{"formula": "Al5Ni4Ru", "sg": "No. 83", "case": "neutral Ru-on-Ni antisite defect, 30-atom cell", "xc": "r2SCAN", "mean radial displacement of the defect's first coordination shell (positive outward) [Å]": 0.018, "displacement d_max of the most displaced host atom [Å]": 0.049}
{"formula": "MoTa5N6", "sg": "No. 157", "case": "neutral vacant Ta site (6-fold site), 36-atom cell", "xc": "r2SCAN", "mean radial displacement of the defect's first coordination shell (positive outward) [Å]": 0.055, "displacement d_max of the most displaced host atom [Å]": 0.134}
{"formula": "Ge5Si2C9", "sg": "No. 6", "case": "neutral vacant C site (site 1 of 9), 32-atom cell", "xc": "PBEsol", "mean radial displacement of the defect's first coordination shell (positive outward) [Å]": 0.119, "displacement d_max of the most displaced host atom [Å]": 1.623}
{"formula": "In4Rb", "sg": "No. 139", "case": "neutral vacant In site (5-fold site), 25-atom cell", "xc": "r2SCAN", "mean radial displacement of the defect's first coordination shell (positive outward) [Å]": -0.059, "displacement d_max of the most displaced host atom [Å]": 0.490}